First-principles data

We ran r²SCAN on Pd at the [001] Σ13 (510) symmetric tilt grain boundary in fcc Cu (substituting on the most open Cu site, one solute atom per 0.98 nm²) (remark: this method missed its lab check) and found that its dopant or impurity segregation energy, bulk Cu substitutional site as zero (negative if trapped) is -0.50 eV.